Simulation summary

formula & system & theory & remark & result \\
\hline
amorphous SiO2 with 4.1 OH per nm² & reaction OH* + PhCOOH → C7H5O2* + H2O (PhCOOH = benzoic acid), 1.45 nm² cell, gas at 10 Pa & transition-state theory on rev-vdW-DF2//r2SCAN+rVV10 & this method missed its lab check on sticking probabilities; an unconfirmed saddle; one patch of a glass that a learned potential made; the slab has a lower form; with estimated vibrations & Arrhenius activation energy E_a with the adsorbed state as initial state, T = 250 °C 1.20 eV; log10 of the rate constant from the adsorbed state in s⁻¹ at 250 °C 2.9; common logarithm of the rate coefficient for the reverse process (per second) at 250 °C 6.8; log10 of the reaction probability per surface collision at 250 °C -4.2 \\
amorphous Si₃N₄ surface with 4.3 NH₂ nm⁻² and 4.3 NH nm⁻² & reaction N-H* + Hf(MeCp)2Me(OMe) → N-Hf(MeCp)2(OMe)* + CH4 (Hf(MeCp)2Me(OMe) = methoxo(methyl)bis(methylcyclopentadienyl)hafnium) at a full inhibitor layer of acetic acid (bound by AcOH + NH2* → C2H3O2* + NH3; 4.3 per nm²), less one molecule per cell,, 1.16 nm² periodic slab, gas held at 10 Pa & transition-state theory on optB88-vdW//r2SCAN+rVV10 & not checked against measurements; a spectator ligand has slipped on or left its metal; its edge-sharing tetrahedra may be unusually reactive; one patch of a glass that a learned potential made; the slab has a lower form; with estimated vibrations & Arrhenius activation energy E_a with the adsorbed state as initial state, T = 250 °C 2.07 eV; log10 of the rate constant from the adsorbed state in s⁻¹ at 250 °C -9.7; common logarithm of the rate coefficient for the reverse process (per second) at 250 °C -7.4; log10 of the reaction probability per surface collision at 250 °C -16.7 \\
pristine W(110) & reaction Hf(NEtMe)4 → C12H31HfN4* + H* (by C-H scission; Hf(NEtMe)4 = tetrakis(ethylmethylamido)hafnium) at a full inhibitor layer of aniline (bound by aniline → C6H6N* + ½ H2; 2.0 per nm²), less one molecule per cell,, 1.48 nm² periodic slab, gas held at 10 Pa & transition-state theory on optB88-vdW//r2SCAN+rVV10 & not checked against measurements; an unconfirmed saddle; with estimated vibrations & Arrhenius activation energy E_a with the adsorbed state as initial state, T = 250 °C 0.34 eV; log10 of the rate constant from the adsorbed state in s⁻¹ at 250 °C 9.8; common logarithm of the rate coefficient for the reverse process (per second) at 250 °C 4.4; log10 of the reaction probability per surface collision at 250 °C 0.0 \\
bare TiN(100) & reaction Ru(EtCp)2 → C14H17Ru* + H* (by C-H scission, on the surface's metal atoms; Ru(EtCp)2 = bis(ethylcyclopentadienyl)ruthenium) at a full inhibitor layer of 1,3-dimethylimidazol-2-ylidene (bound by IMe → C5H7N2* + ½ H2; 3.4 per nm²), 1.78 nm² cell, gas at 10 Pa & transition-state theory on rev-vdW-DF2//r2SCAN+rVV10 & not checked against measurements; its electronic state is in doubt; with estimated vibrations & Arrhenius activation energy E_a with the adsorbed state as initial state, T = 250 °C 1.87 eV; log10 of the rate constant from the adsorbed state in s⁻¹ at 250 °C -4.5 \\